compound, space group, system, functional, remark, result
D019 WIr3, P63/mmc, -, MACE-MPA-0 (machine-learned potential), -, formation enthalpy -0.35 eV/atom
germanium ditelluride (GeTe2), C2/c, "(001) face, film 17.2 angstroms in thickness", HSE12s, doubtful: this k-mesh is coarse for a metal, CBM depth below vacuum 4.81 eV
VTiHf3N5, R3m, "neutral v_Hf (site 2 of 3), 40 atoms per supercell, pure elements as reference", MACE-MPA-0 (machine-learned potential), -, ΔEf 2.37 eV
ScZrRuGa, P4mm, "(110) surface, 6.9 Å film", rev-vdW-DF2, doubtful: it includes the strain energy of another functional's geometry, γ_surf 1.84 J/m²
NbRhCo2, P4/mmm, "Fe substituting for Rh, 1 in 8", LDA, doubtful: it includes the strain energy of another functional's geometry, ΔE_sub 1.42 eV
Ag2RhMg3, P-3m1, -, MACE-MPA-0 (machine-learned potential), -, mean atomic volume 17.2 Å^3/atom
MgSn2ZnO4, Pm, "neutral Mg-on-Sn antisite (site 1 of 2), 32-atom cell, from the pure elements", r2SCAN+D3(BJ), -, ΔEf -2.44 eV
PtY5Te4, I4/mmm, -, GGA-PBEsol, -, elastic stiffness constant C44 25.19 GPa; isotropic Poisson ratio (VRH) 0.287; isotropic aggregate VP 4.070 km s⁻¹; transverse sound velocity vt of the polycrystalline aggregate 2.223 km s⁻¹; Debye temperature from elastic constants 245.4 K
LuRbFr2F6, Fm-3m, "(110) face, film 6.8 angstroms in thickness", HSE, -, CBM depth below vacuum 1.39 eV
Mo2BaF8, Immm, "(010) face, film 8.3 angstroms in thickness", GGA-PBEsol, not the ground state, magnetic moment 0.55 Bohr magnetons per atom
Sn4CdTe5, I4/m, "(100) face, film 9.8 angstroms in thickness", MS1, -, ionization potential 4.09 eV
Ca3Ga2O6, I4/mmm, "N substituting for O (2-fold site), 4.17% N", TM, -, total magnetization of the cell 1 μ_B; maximum spin magnetic moment on a single atom 0.516 μ_B